{"compound": "Al5P2AsSb2", "space_group": "Cm", "method": "r²SCAN", "harmonic average of the effective mass of holes over crystal directions [m₀]": 0.334, "ΔE relative to the Imm2 configuration [meV per atom]": -10.36}